First-principles data

## In4NP2Sb in #115
DFT-PBEsol results
remark: doubtful
mean density of states in a window of roughly ±0.2 eV centred on E_F: 0.087 states/eV per atom

## CsO in #225, under 1 GPa
AM05 results
mean density of states in a window of roughly ±0.2 eV centred on E_F: 2.038 states/eV per atom
Fermi-surface average of v_F: 2.537 10⁵ m/s
relative enthalpy ΔH vs. the Immm polymorph: 519.0 meV per atom

## BaVSe3 in P63/mmc, spins ferromagnetic
WC results
mean density of states in a window of roughly ±0.2 eV centred on E_F: 0.811 states/eV per atom
electron spin polarization in an energy window around E_F: 67.71 %
largest atomic spin magnetic moment: 1.180 μ_B

## W2MoSi6 in #12, ε_biax = +1% in the (001) plane
DFT (LDA) results
remark: doubtful: the average over energy may be far from the value at the Fermi level itself, and can even change the other way
mean density of states in a window of roughly ±0.2 eV centred on E_F: 0.088 states/eV per atom

## B2 MgY in Pm-3m
WC results
mean density of states in a window of roughly ±0.2 eV centred on E_F: 1.249 states/eV per atom
Fermi-surface average of v_F: 2.861 10⁵ m/s

## WVSi4 in #123
DFT-PBE results
mean density of states in a window of roughly ±0.2 eV centred on E_F: 0.313 states/eV per atom

## B2 TiRu in Pm-3m
AM05 results
mean density of states in a window of roughly ±0.2 eV centred on E_F: 0.253 states/eV per atom
Fermi-surface average of v_F: 7.384 10⁵ m/s

## WC-type MoP, +2.4% equibiaxial strain in (0001), other strain components zero
DFT (r2SCAN) results
mean density of states in a window of roughly ±0.2 eV centred on E_F: 0.414 states/eV per atom
Fermi-surface average of v_F: 5.921 10⁵ m/s